Computed values

Q: What does PET-MAD, on structures that it relaxed and DFT didn't give for the (001) surface of Ca3RhC4 (space group C2/m) (remark: on (001), O next to Ca, H to C)?
A: The E_ads(dissociated H2O, adjacent fragments, MLIP//MLIP) is -1.98 eV.